Computed values

5-atom silver nucleus on the clean monoclinic HfO2(-111) surface, lowest-energy 3D or upright configuration; r2SCAN+rVV10 (remark: the heaped form may be barely stable, or a saddle); minimum Ag–Ag distance within the cluster 2.56 angstrom; closest contact with a surface O atom 2.12 angstrom; Bader net charge on the supported cluster (positive = electron-deficient) 0.11 e; total Hirshfeld spin moment of the cluster 0.6 Bohr magnetons; adhesion energy of the cluster to the support, without cluster relaxation energy (positive = attractive) 3.17 eV
Pt2Si (110) surface in I4/mmm, #139, outer planes as cut: Si/Pt2/Si/Pt2 at depths of 0.0/1.4/2.8/4.2 Å, axes: 4.0 × 4.0 × 6.0 Å; r2SCAN+rVV10//rev-vdW-DF2 (remark: not checked against measurements); workfunction 4.55 eV; vs experiment: Pt2Si (I4/mmm): work function = 5.6 eV
AlSb in F-43m, #216, In substituting for Al, neutral charge state, defect density 1×10²⁰ cm⁻³; HSE06 (partly with r2SCAN force constants) + T-matrix and Boltzmann transport (remark: the same calculation in r2SCAN missed its lab check); ⟨τph-def⁻¹⟩ at 0.5 THz (mass difference only) 0.035 ns⁻¹; ⟨τph-def⁻¹⟩ at 1 THz (mass difference only) 0.91 ns⁻¹; ⟨τph-def⁻¹⟩ at 1.5 THz (mass difference only) 18 ns⁻¹; ⟨τph-def⁻¹⟩ at 2 THz (mass difference only) 35 ns⁻¹; ⟨τph-def⁻¹⟩ at 3 THz (mass difference only) 17 ns⁻¹
amorphous multicomponent oxide with In, Ga and Zn cations in a mole ratio of 1:3:6, O atom (bonded to 2 In and 1 Zn at 1.90 to 2.08 Å), defect-free, melt-quenched sample 1; LAK on r2SCAN geometries (remark: such values missed their lab check; a learned potential made the glass; the sign means little, as η is near 1); ¹⁷O quadrupolar coupling constant C_Q 4.19 MHz
Cr-doped wurtzite AlN with Cr on 25% of cation sites, cell relaxed to zero stress, single Al36Cr12N48 SQS, all units switched together via the layered hexagonal phase; r2SCAN+rVV10 (remark: not checked against measurements; a structure has almost no gap, so the k-mesh may be too coarse; an electronic state is unsure); energy barrier for polarization reversal 74.9 meV per formula unit; energy of the switched state relative to the initial state, with the dopant sites unchanged 0.1 meV per formula unit
H2S adsorbed on GaAs(100)-(2×2), ending in As-S pairs, adsorbed without dissociation, 0.78/nm²; rev-vdW-DF2//r2SCAN+rVV10 (remark: not checked against measurements); adsorption energy (negative if bound) -0.35 eV
amorphous Ga-Zn-O with Ga:Zn = 2:1, O atom (bonded to 3 Ga at 1.85 to 1.95 Å), defect-free, melt-quenched sample 1; r²SCAN (remark: such values missed their lab check; a learned potential made the glass); ¹⁷O quadrupolar coupling constant C_Q 6.45 MHz; EFG tensor asymmetry 0.24
baddeleyite (ZrO2), Ti substituting for Zr, charge +1, spin 1/2, about C1 symmetry, nucleus: O with 3 Zr at 2.16 to 2.24 Å and 1 Ti at 2.29 Å, 2.85 Å from the atom with the most spin; HSE06 (remark: a lower, rearranged state exists); l = 1 component of the spin population in the atom's PAW sphere 0.016 electrons
amorphous InGaZnO4 quenched at 270 K/ps, O atom (bonded to 3 In; to 3 In and 1 Zn without the defect; 1.86 Å from the defect) at an O vacancy holding two H (charge +2; as one H on metal and a hydroxyl; the missing O was bonded to 1 In, 1 Ga and 2 Zn; nearest metals Ga at 1.8 Å, Zn at 2.1 Å, In at 2.3 Å, Zn at 2.5 Å and Zn at 3.3 Å); LAK on r2SCAN geometries (remark: such values missed their lab check; a learned potential made the glass); ¹⁷O quadrupolar coupling constant C_Q 3.89 MHz
Ba3Al2Sn2 in Immm, #71, crystal structure from r²SCAN, cell edges a, b, c in order of increasing length; HSE06 + Boltzmann transport with a constant relaxation time (remark: the same calculation in r2SCAN missed its lab check on Hall coefficients for a constant mean free path; the mean Hall coefficient's sign depends on the scattering that is assumed; so anisotropic that a polycrystal's value can lie far from the mean); 295 K ordinary Hall coeff. (low field, B along a, − for electrons, + for holes) 25.5 ×10⁻¹⁰ m³/C; 295 K ordinary Hall coeff. (low field, B along b, − for electrons, + for holes) -13.7 ×10⁻¹⁰ m³/C; 295 K low-field ordinary Hall coefficient (B along c, electrons negative, holes positive) 7.45 ×10⁻¹⁰ m³/C; direction-averaged ordinary low-field Hall coefficient RH at 295 K (negative for electrons) 6.40 ×10⁻¹⁰ m³/C
the reaction SiCl2I* → SiCl2* + I* on Si-terminated ZrSi2(021) (axes c < a < b); rev-vdW-DF2 (remark: not checked against measurements); reaction energy with each species adsorbed separately -0.91 eV
a single W adatom on two layers of pseudomorphic W on Mo(110); r2SCAN+rVV10 (remark: the added element's arrangement is assumed); minimum adatom–W distance in the ground-state adsorption geometry 2.44 angstrom; adatom height at the lowest-energy site, relative to the outermost atom of the clean surface 1.84 angstrom; Bader charge q in the most favorable site -0.20 e; absolute Hirshfeld spin moment of the adatom at its most stable site 0.00 Bohr magnetons
gas-phase reaction Hf(CH3)2Cp2 + cyclo[CH2SiH2CH2SiH2] → Hf(CH2SiH2CH2SiH2(cyclo[CHCHCHCHCH]))(CH3)2Cp, second reactant: a molecular model of a carbosilane ring of two Si; surface modeled: a low-k organosilicate; ωB97X-D3(BJ); reacting Hf-C bond length in reactant 1 2.50 angstrom; Mayer bond order of the reacting Hf-C bond in the first reactant 1.67; Hf Hirshfeld charge (first reactant) 0.53 e; Si–C bond length (reacting bond, second reactant) 1.89 angstrom; MBO of the reacting Si–C bond in reactant 2 1.03; Hirshfeld charge q(Si) at the reaction centre of the second reactant 0.34 e
amorphous In-Zn-O with In:Zn = 5:1, In atom (neighbours O at 2.12, 2.13, 2.13, 2.15 and 2.18 Å; nearest metal Zn at 2.98 Å; 4.74 Å from the defect) at an O vacancy (charge +1; the missing O was bonded to 1 In and 2 Zn; nearest metals In at 1.7 Å, Zn at 2.1 Å, Zn at 2.7 Å, In at 3.6 Å and In at 3.6 Å); LAK on r2SCAN geometries (remark: a learned potential made the glass; this form is never the stable one in HSE06); site-projected s spin magnetisation (PAW sphere) 0.002 electrons; p contribution to the atom's net spin in its projector augmented-wave (PAW) sphere 0.002 electrons; d-orbital spin population in the atom's PAW sphere 0.001 electrons
bare Ru(0001), W atom (bonded to 6 C, and to 2 Ru of the surface) of intact adsorbed W(CO)6, coverage 0.99 per nm²; r2SCAN ΔSCF on r2SCAN+rVV10 geometries (remark: its lab check passed, but had no case like this; its calibration, in a metal, may not carry over; at best metastable, as a reacted form is lower; less sure for a transition metal in a compound); BE(W 4f7/2) relative to the Fermi edge with single-line experimental calibration 31.33 eV
β-Si3N4(0001), surface coverage 6.0 NH2 nm⁻² and 6.0 NH nm⁻², reaction N-WF5* + NH3 → N-WF4(NH2)* + HF (co-reactant's ligand exchange; following N-H* + WF6 → N-WF5* + HF; the grafted W is bonded to one N of the surface; one surface proton has also moved), surface supercell of 1.50 nm²; r2SCAN+rVV10 (remark: this method missed its lab check on barriers); energy barrier measured from the adsorbed state 0.79 eV; ΔE‡ measured from the infinitely separated reactants 0.31 eV; reverse reaction barrier relative to the adsorbed product state 0.24 eV; overall barrier height, largest energy difference between any state and a later, higher one, counting desorption 1.18 eV